DFT results

PBEsol+DMFT gives the (110) surface plane of cubic intermetallic TiNb2Mo (Fm-3m, cubic) (4.5 Å thick film) a largest long-lived d-shell local moment in the paramagnetic state of 0.212 Bohr magnetons, a maximum equal-time d-shell moment of 1.783 Bohr magnetons and a quasiparticle mass enhancement of 1.163.
PBEsol+DMFT gives Co3PdNi (Cmcm) a largest long-lived d-shell local moment in the paramagnetic state of 1.128 Bohr magnetons, a maximum equal-time d-shell moment of 1.714 Bohr magnetons and a quasiparticle mass enhancement of 2.455.
PBEsol+DMFT predicts that a neutral Si monovacancy (V(Si)) (next to 5 Pt, 2 Si and 1 Ti) in monoclinic Pt3TiSi3Ge (Pm, monoclinic) (cell size N_atoms = 32) has a largest long-lived d-shell local moment in the paramagnetic state of 0.252 Bohr magnetons and a maximum equal-time d-shell moment of 1.588 Bohr magnetons.
PBEsol+DMFT gives Ru substituting for Si in Cu2HgSiS4 (Pmn21) (1 in 4) a largest long-lived d-shell local moment in the paramagnetic state of 0.054 Bohr magnetons and a maximum equal-time d-shell moment of 1.433 Bohr magnetons.